DFT results

At the harmonic transition-state theory on optB88-vdW//rev-vdW-DF2 level, dissociation of adsorbed Al(CH3CH(CH2)CH3)2(Cp) into Al(CH3CH(CH2)CH3)(Cp) and CH3CH(CH2)CH3, both adsorbed, on Al-terminated NiAl(100) (remark: the same calculation in rev-vdW-DF2 missed its lab check on barriers; an adsorbate's ring lies on the surface, and has nearly left its metal) shows a log10 k_b (s⁻¹ per site, unit coverages) at 300 °C of 0.4.
At the harmonic transition-state theory on rev-vdW-DF2 level, the splitting of surface-bound CoCl2 into surface-bound CoCl and Cl on the Al/Co-terminated (110) face of CoAl already carrying 5.5 C2H5 adsorbates per square nanometer (simulation cell of 0.91 nm² in the surface plane) (remark: this method missed its lab check on clean surfaces' barriers; the program warned about an electronic state; the layer rearranges into a higher form than its reference, and a lower one may exist; the saddle has no imaginary mode on a rigid slab; the search may have missed a lower arrangement of the layer) shows a log10 k_b (s⁻¹ per site, unit coverages) at 300 °C of 3.1.
According to harmonic transition-state theory on r2SCAN+rVV10//rev-vdW-DF2, the step SiH4* + F* -> SiH3* + HF* on Si-terminated tetragonal WSi2(112) at 16.9 F per nm² precoverage (simulation cell of 1.24 nm² in the surface plane) (remark: the same calculation in rev-vdW-DF2 missed its lab check on clean surfaces' barriers; the surface itself rearranges; the layer rearranges into a higher form than its reference, and a lower one may exist; the layer has a lower arrangement that the search missed; may include a further rebuilding of the surface) has a log10 k_b (s⁻¹ per site, unit coverages) at 300 °C of 1.2.
According to harmonic transition-state theory on r2SCAN+rVV10//rev-vdW-DF2, the reaction RuH2(PF3)* → RuH2* + PF3* on Al/Ru-terminated RuAl(110) (remark: the same calculation in rev-vdW-DF2 missed its lab check on barriers; the energy of spin polarization is rev-vdW-DF2's; the saddle has no imaginary mode on a rigid slab; the slab's lower magnetic state isn't used) has a log10 k_b (s⁻¹ per site, unit coverages) at 300 °C of 11.4.
At the harmonic transition-state theory on RPBE//rev-vdW-DF2 level, the elementary step SiF2I2* → SiF2I* + I* at the Si/Ti-terminated (0001) surface of Ti5Si3 (remark: the program warned about an electronic state; it probably has a faster way to split) shows a log10 k_b (s⁻¹ per site, unit coverages) at 300 °C of -4.7 and a log10 of the probability of reaction per surface impingement from the gas at 300 °C of 0.0.
According to harmonic transition-state theory on RPBE//rev-vdW-DF2, the reaction HF* → F* + H* on Ru(0001) precovered with 11.8 F per nm² (1.02 nm² cell) has a log10 k_b (s⁻¹ per site, unit coverages) at 300 °C of 7.3 and a log10 of the reactive sticking coefficient at 300 °C, neglecting site blocking by the layer of -16.0.
According to harmonic transition-state theory on rev-vdW-DF2, the reaction Rh(cyclo[CH2CHCHCHCHCH])(EtCp)* → Rh(EtCp)* + cyclo[CH2CHCHCHCHCH]* on Rh(100) (remark: this method missed its lab check on barriers; the barrier may be far too high, as the path may not begin at the reactant's lowest pose) has a log10 k_b (s⁻¹ per site, unit coverages) at 300 °C of 6.6.
According to harmonic transition-state theory on rev-vdW-DF2, N2(ads) → 2 N(ads) on Ir(111) covered with 7.8 NH nm⁻² (simulation cell of 1.03 nm² in the surface plane) (remark: this method missed its lab check on clean surfaces' barriers; the layer has a lower arrangement that the search missed; the layer rearranges into a higher form than its reference, and a lower one may exist) has a log10 k_b (s⁻¹ per site, unit coverages) at 300 °C of -2.7 and a log10 of the reactive sticking coefficient at 300 °C, neglecting site blocking by the layer of -30.4.
According to harmonic transition-state theory on rev-vdW-DF2, the reaction SiH3Cl* → SiH2Cl* + H* on Si-terminated tetragonal MoSi2(112) precovered with 19.4 Mo per nm² (1.24 nm² cell) (remark: this method missed its lab check on clean surfaces' barriers; an adsorbed state may be short-lived; the path may rise further; only an estimate, as no saddle converged) has a log10 k_b (s⁻¹ per site, unit coverages) at 300 °C of -8.7.
At the harmonic transition-state theory on RPBE//rev-vdW-DF2 level, the reaction CH3CH2OH* → CH3CHOH* + H* on Mo(110) precovered with 2.9 (CH3)3CN per nm² (1.75 nm² cell) shows a log10 k_b (s⁻¹ per site, unit coverages) at 300 °C of 4.2.
At the harmonic transition-state theory on optB88-vdW//rev-vdW-DF2 level, the reaction Al(CH3)3* → Al(CH3)2* + CH3* on Al/Rh-terminated RhAl(110) precovered with 3.0 PF3 per nm² (1.01 nm² cell) (remark: the same calculation in rev-vdW-DF2 missed its lab check on clean surfaces' barriers) shows a log10 k_b (s⁻¹ per site, unit coverages) at 300 °C of 8.4 and a log10 of the reactive sticking coefficient at 300 °C, neglecting site blocking by the layer of 0.0.
At the harmonic transition-state theory on RPBE//rev-vdW-DF2 level, the elementary step CH3CH(CH2)NCCH3* → CH3C(CH2)NCCH3* + H* at the Co/Si-terminated (110) surface of CoSi2 (remark: the surface itself rearranges) shows a log10 k_b (s⁻¹ per site, unit coverages) at 300 °C of 7.3.
According to harmonic transition-state theory on r2SCAN+rVV10//rev-vdW-DF2, the reaction SiH3Cl* → SiH2Cl* + H* on Si-terminated NbSi2(10-12) precovered with 13.7 Si per nm² (1.53 nm² cell) (remark: the same calculation in rev-vdW-DF2 missed its lab check on clean surfaces' barriers; the surface itself rearranges; the layer has a lower arrangement that the search missed) has a log10 k_b (s⁻¹ per site, unit coverages) at 300 °C of -0.9.
According to harmonic transition-state theory on RPBE//rev-vdW-DF2, the reaction CuCl* → Cu* + Cl* on Al-terminated θ-CuAl2(001) precovered with 6.2 C2H5 per nm² (1.46 nm² cell) (remark: the surface itself rearranges; the layer rearranges into a lower form than its reference; an adsorbed atom has sunk below the surface; the layer has a lower arrangement that the search missed) has a log10 k_b (s⁻¹ per site, unit coverages) at 300 °C of 2.3.
According to harmonic transition-state theory on RPBE//rev-vdW-DF2, Si2H6* dissociation into SiH3SiH2* and H* on Si-terminated NiSi2(111) with 15.6 preadsorbed Ni atoms per nm² (simulation cell of 1.15 nm² in the surface plane) (remark: the surface itself rearranges) has a log10 k_b (s⁻¹ per site, unit coverages) at 300 °C of 8.9 and a log10 of the probability of reaction per surface impingement from the gas at 300 °C of 0.0.
At the harmonic transition-state theory on rev-vdW-DF2 level, the reaction ScCp2* + AlH(CH3)2Cl* → ScHCp2* + Al(CH3)2Cl* on Al/Sc-terminated Al3Sc(111) (remark: this method missed its lab check on barriers; an adsorbate's ring lies on the surface, and has nearly left its metal; the saddle is only one stage's, and another may be higher; DFT didn't follow the whole path) shows a log10 k_b (s⁻¹ per site, unit coverages) at 300 °C of 2.6.